{"formula": "ZrWMo2Si8", "sg": "P4/mmm, tetragonal", "xc": "r2SCAN", "formation enthalpy [eV atom⁻¹]": -0.40}
{"formula": "MgSn2S2Se", "sg": "Immm, orthorhombic", "xc": "HSE06", "formation enthalpy [eV atom⁻¹]": -0.68}
{"formula": "MgGa2Se2Te2", "sg": "C2, monoclinic", "xc": "PET-OMAD-S (machine-learned potential)", "formation enthalpy [eV atom⁻¹]": -0.59}
{"formula": "KAl2NbO6", "sg": "C2/m, monoclinic", "xc": "PBEsol", "formation enthalpy [eV atom⁻¹]": -2.63}
{"formula": "Al2AsSb", "sg": "R3m, rhombohedral", "xc": "PBEsol", "formation enthalpy [eV atom⁻¹]": -0.24}
{"formula": "LaYO2", "sg": "R-3m, rhombohedral", "xc": "r2SCAN", "formation enthalpy [eV atom⁻¹]": -3.14}
{"formula": "V2CrW3Pt6", "sg": "C2/m, monoclinic", "xc": "PBEsol", "remark": "not the ground state", "formation enthalpy [eV atom⁻¹]": -0.32}
{"formula": "Sn4SSeTe2", "sg": "R3m, rhombohedral", "xc": "BLYP", "formation enthalpy [eV atom⁻¹]": -0.33}
{"formula": "Al2Ga3N3O3", "sg": "Pmm2", "xc": "LDA", "formation enthalpy [eV atom⁻¹]": -1.75}
{"formula": "WV3N4", "sg": "P3m1", "xc": "PBEsol", "formation enthalpy [eV atom⁻¹]": -0.78}
{"formula": "SrYPt2Zn2", "sg": "P-3m1", "xc": "LDA", "formation enthalpy [eV atom⁻¹]": -0.80}
{"formula": "Sr2SbH", "sg": "P4/nmm, tetragonal", "xc": "LDA", "formation enthalpy [eV atom⁻¹]": -1.00}
{"formula": "RbMgRhH6", "sg": "F-43m, cubic", "xc": "r2SCAN", "formation enthalpy [eV atom⁻¹]": -0.20}
{"formula": "Sn6GeSi3", "sg": "R3m, rhombohedral", "xc": "PBEsol", "formation enthalpy [eV atom⁻¹]": 0.14}
{"formula": "InAlPBi", "sg": "P-4m2, tetragonal", "xc": "PET-OMAD-S (machine-learned potential)", "formation enthalpy [eV atom⁻¹]": -0.06}
{"formula": "BaAu2SnS2Se2", "sg": "C2, monoclinic", "xc": "PET-OMAD-S (machine-learned potential)", "formation enthalpy [eV atom⁻¹]": -0.70}